Simulation summary

Calculations on C3H12Ga2N2Se7 (space group P21) with r2SCAN+rVV10 yield a formation energy from the elements of -0.32 eV/atom.
With r2SCAN, we obtain for FeCoP (space group P4/nmm) a formation energy from the elements of -0.38 eV/atom.
With r2SCAN+rVV10, we obtain for C8H8O4W (space group Aea2) a formation energy from the elements of -0.32 eV/atom.
Calculations on As<sub>2</sub>CrNiSr (space group I-4m2) with r2SCAN yield a formation energy from the elements of -0.73 eV/atom.